Task: estimate the r2SCAN result for the lanthanum hafnium oxide La$_2$HfO$_5$ [Cmcm, no. 63].
Answer: avg. on-site spring constant k of La 229 N/m, avg. on-site spring constant k of Hf 330 N/m and avg. on-site spring constant k of O 157 N/m

Task: estimate the r2SCAN result for Ho3CuSiS7 [P63].
Answer: avg. on-site spring constant k of Ho 115 N/m, avg. on-site spring constant k of Cu 115 N/m, avg. on-site spring constant k of Si 313 N/m and avg. on-site spring constant k of S 146 N/m

Q: What does r2SCAN+rVV10 give for Rb2HfBrCl5 [I4mm]?
A: The avg. on-site spring constant k of Rb is 19 N/m, the avg. on-site spring constant k of Hf is 250 N/m, the avg. on-site spring constant k of Br is 73 N/m and the avg. on-site spring constant k of Cl is 75 N/m.

Q: What does r2SCAN give for the zirconium niobium carbide ZrNb$_2$C$_2$ [Immm, no. 71]?
A: The avg. on-site spring constant k of Zr is 218 N/m, the avg. on-site spring constant k of Nb is 298 N/m and the avg. on-site spring constant k of C is 247 N/m.

Q: What does r2SCAN give for the bismuth scandium ruthenium oxide BiSc$_2$RuO$_8$ [Cmmm, no. 65]?
A: The avg. on-site spring constant k of Bi is 371 N/m, the avg. on-site spring constant k of Sc is 214 N/m, the avg. on-site spring constant k of Ru is 586 N/m and the avg. on-site spring constant k of O is 191 N/m.

Task: estimate the r2SCAN result for ZnMoN2 [P63/mmc].
Answer: avg. on-site spring constant k of Zn 103 N/m, avg. on-site spring constant k of Mo 560 N/m and avg. on-site spring constant k of N 244 N/m

Task: estimate the r2SCAN+U result for SrNi2TeO6 [R3].
Answer: avg. on-site spring constant k of Sr 152 N/m, avg. on-site spring constant k of Ni 177 N/m, avg. on-site spring constant k of Te 688 N/m and avg. on-site spring constant k of O 214 N/m

Q: What does r2SCAN give for Cu$_2$HgSiSe$_2$S$_2$ [C2, no. 5]?
A: The avg. on-site spring constant k of Cu is 59 N/m, the avg. on-site spring constant k of Hg is 65 N/m, the avg. on-site spring constant k of Si is 242 N/m, the avg. on-site spring constant k of Se is 142 N/m and the avg. on-site spring constant k of S is 155 N/m.

Task: estimate the r2SCAN result for Na$_2$Cu$_3$Ge$_4$O$_{12}$ [P$\bar{1}$, no. 2].
Answer: avg. on-site spring constant k of Na 63 N/m, avg. on-site spring constant k of Cu 225 N/m, avg. on-site spring constant k of Ge 568 N/m and avg. on-site spring constant k of O 264 N/m

Q: What does r2SCAN+rVV10 give for the cesium gadolinium sulfide CsGdS$_2$ [R$\bar{3}$m, no. 166]?
A: The avg. on-site spring constant k of Cs is 36 N/m, the avg. on-site spring constant k of Gd is 130 N/m and the avg. on-site spring constant k of S is 88 N/m.

Q: What does r2SCAN give for γ-lithium orthovanadate?
A: The avg. on-site spring constant k of Li is 73 N/m, the avg. on-site spring constant k of V is 825 N/m and the avg. on-site spring constant k of O is 247 N/m.

Q: What does r2SCAN+U give for the lithium chromium bromide Li$_5$CrBr$_8$ [Cmmm, no. 65]?
A: The avg. on-site spring constant k of Li is 21 N/m, the avg. on-site spring constant k of Cr is 181 N/m and the avg. on-site spring constant k of Br is 59 N/m.

Task: estimate the r2SCAN result for intermetallic Ni$_2$MnGa [I4/mmm, no. 139].
Answer: avg. on-site spring constant k of Ni 131 N/m, avg. on-site spring constant k of Mn 161 N/m and avg. on-site spring constant k of Ga 140 N/m

Q: What does r2SCAN give for ScSe2 [C2/m]?
A: The avg. on-site spring constant k of Sc is 111 N/m and the avg. on-site spring constant k of Se is 108 N/m.

Task: estimate the r2SCAN+U result for FeNbO4 [C2/m].
Answer: avg. on-site spring constant k of Fe 245 N/m, avg. on-site spring constant k of Nb 554 N/m and avg. on-site spring constant k of O 223 N/m

Q: What does r2SCAN give for gamma-copper molybdate [P$\bar{1}$, no. 2]?
A: The avg. on-site spring constant k of Cu is 198 N/m, the avg. on-site spring constant k of Mo is 751 N/m and the avg. on-site spring constant k of O is 247 N/m.

Q: What does r2SCAN give for Ag4GeP10 [R3m]?
A: The avg. on-site spring constant k of Ag is 76 N/m, the avg. on-site spring constant k of Ge is 74 N/m and the avg. on-site spring constant k of P is 205 N/m.

Q: What does r2SCAN+rVV10 give for Ba2CrS3 [Pnma]?
A: The avg. on-site spring constant k of Ba is 72 N/m, the avg. on-site spring constant k of Cr is 117 N/m and the avg. on-site spring constant k of S is 78 N/m.

Q: What does r2SCAN+rVV10 give for the scandium indium sulfide ScInS$_3$ [P2$_1$/m, no. 11]?
A: The avg. on-site spring constant k of Sc is 130 N/m, the avg. on-site spring constant k of In is 160 N/m and the avg. on-site spring constant k of S is 123 N/m.

Task: estimate the r2SCAN result for Na$_2$BO$_2$(OH) [Pnma, no. 62].
Answer: avg. on-site spring constant k of Na 58 N/m, avg. on-site spring constant k of H 190 N/m, avg. on-site spring constant k of B 639 N/m and avg. on-site spring constant k of O 348 N/m

Q: What does r2SCAN give for the barium aluminum titanium oxide BaAl$_2$Ti$_2$O$_8$ [P$\bar{3}$, no. 147]?
A: The avg. on-site spring constant k of Ba is 70 N/m, the avg. on-site spring constant k of Al is 443 N/m, the avg. on-site spring constant k of Ti is 610 N/m and the avg. on-site spring constant k of O is 262 N/m.

Q: What does r2SCAN give for CuAl2CrTi2S8 [Cm]?
A: The avg. on-site spring constant k of Cu is 90 N/m, the avg. on-site spring constant k of Al is 148 N/m, the avg. on-site spring constant k of Cr is 169 N/m, the avg. on-site spring constant k of Ti is 165 N/m and the avg. on-site spring constant k of S is 156 N/m.

Task: estimate the r2SCAN+rVV10 result for lead bromide iodide [Pnma, no. 62].
Answer: avg. on-site spring constant k of Pb 42 N/m, avg. on-site spring constant k of I 41 N/m and avg. on-site spring constant k of Br 51 N/m

Task: estimate the r2SCAN result for Gd(SO4)(OH) [P21/c].
Answer: avg. on-site spring constant k of Gd 198 N/m, avg. on-site spring constant k of H 277 N/m, avg. on-site spring constant k of S 1257 N/m and avg. on-site spring constant k of O 374 N/m

Task: estimate the r2SCAN+rVV10 result for ZnS2O6·6H2O [P-1].
Answer: avg. on-site spring constant k of Zn 166 N/m, avg. on-site spring constant k of H 276 N/m, avg. on-site spring constant k of S 1160 N/m and avg. on-site spring constant k of O 477 N/m

Q: What does r2SCAN give for Sc3InS6 [R3]?
A: The avg. on-site spring constant k of Sc is 127 N/m, the avg. on-site spring constant k of In is 109 N/m and the avg. on-site spring constant k of S is 113 N/m.

Q: What does r2SCAN give for intermetallic Zr$_2$Ga [I4/mcm, no. 140]?
A: The avg. on-site spring constant k of Zr is 117 N/m and the avg. on-site spring constant k of Ga is 123 N/m.

Q: What does r2SCAN+rVV10 give for AtCl$_3$ [Cmc2$_1$, no. 36]?
A: The avg. on-site spring constant k of At is 159 N/m and the avg. on-site spring constant k of Cl is 66 N/m.

Task: estimate the r2SCAN+rVV10 result for the thallium manganese hafnium selenide Tl$_2$MnHf$_2$Se$_6$ [C2/m, no. 12].
Answer: avg. on-site spring constant k of Tl 26 N/m, avg. on-site spring constant k of Mn 55 N/m, avg. on-site spring constant k of Hf 140 N/m and avg. on-site spring constant k of Se 102 N/m

Q: What does r2SCAN give for the magnesium iridium fluoride MgIrF$_6$ [R$\bar{3}$, no. 148]?
A: The avg. on-site spring constant k of Mg is 167 N/m, the avg. on-site spring constant k of Ir is 818 N/m and the avg. on-site spring constant k of F is 145 N/m.

Task: estimate the r2SCAN+rVV10 result for Cu$_{2}$HgSeSnTe$_{3}$ [Cm].
Answer: avg. on-site spring constant k of Cu 65 N/m, avg. on-site spring constant k of Hg 63 N/m, avg. on-site spring constant k of Sn 146 N/m, avg. on-site spring constant k of Te 118 N/m and avg. on-site spring constant k of Se 115 N/m

Q: What does r2SCAN+U give for LaCr(PO$_4$)$_2$ [P$\bar{3}$, no. 147]?
A: The avg. on-site spring constant k of La is 126 N/m, the avg. on-site spring constant k of Cr is 409 N/m, the avg. on-site spring constant k of P is 1021 N/m and the avg. on-site spring constant k of O is 353 N/m.